DFT results

When bis(acetylacetonato)dicarbonylruthenium adsorbed on a full inhibitor layer of bis(dimethylamino)dimethylsilane (bound by SiMe2(NMe2)2 → SiC4H12N* + C2H6N*; 1.1 per nm²) on bare TiN(100) surface (1.78 nm² of surface per supercell) is calculated with optB88-vdW//r2SCAN+rVV10 (remark: not checked against measurements), the molecular adsorption energy, E(surface + molecule) − E(surface) − E(molecule) is -1.21 eV.
When the reaction O-H* + MoO2Cl2 → O-MoO2Cl* + HCl at a full inhibitor layer of phenylphosphonic acid (bound by PhPO3H2 + OH* → PC6H6O3* + H2O; 3.4 per nm²) on OH-terminated amorphous SiO2 (4.1 OH nm⁻²) (1.45 nm² of surface per supercell) is calculated with ωB97M-V//r2SCAN+rVV10 (remark: not checked against measurements; a higher saddle may lie on the way; a surface atom is drawn up, over an unknown barrier; an unconfirmed saddle; one patch of a glass that a learned potential made; the slab has a lower form), the transition-state energy relative to the separated reactants is 1.08 eV and the transition-state energy relative to the adsorbed state is 2.34 eV.
We ran HSE06-D3(BJ)//r2SCAN+rVV10 on the reaction [C4H9S]* + Y(MeCp)3 → MeCp* + [C4H9S]Y(MeCp)2 (Y(MeCp)3 = tris(methylcyclopentadienyl)yttrium) at a full inhibitor layer of butanethiol (bound by BuSH + OH* → C4H9S* + H2O; 3.3 per nm²) on OH-terminated amorphous HfO2 (6.7 OH nm⁻²) (1.19 nm² of surface per supercell) (remark: not checked against measurements; from a constrained structure, not a true saddle; one patch of a glass that a learned potential made) and found that its transition-state energy relative to the separated reactants is 0.42 eV.
We ran transition-state theory on rev-vdW-DF2//r2SCAN+rVV10 on HfCl4 adsorbed on a full inhibitor layer of (dimethylamino)trimethylsilane (bound by SiMe3(NMe2) → SiC3H9* + C2H6N*; 1.1 per nm²) on (2×2)-O/Ru(0001) with 1/4 ML of O at hcp sites (1.76 nm² supercell, gas pressure 10 Pa) (remark: not checked against measurements; the inhibitors move aside, over an unknown barrier; with estimated vibrations) and found that its log₁₀ of the equilibrium fractional surface coverage of the undissociated molecule at 250 °C, reactions excluded is 0.0.